Calculated properties

Q: What does DFT (r2SCAN) give for a nanosheet of CdZnCl$_4$ (cadmium zinc chloride) (+3% biaxial strain in its plane)?
A: The theoretical smallest direct gap is 4.528 eV.

Q: What does hybrid DFT (HSE06) give for Pb$_6$S$_3$SeTe$_2$ (space group P3m1)?
A: The theoretical smallest direct gap is 1.325 eV.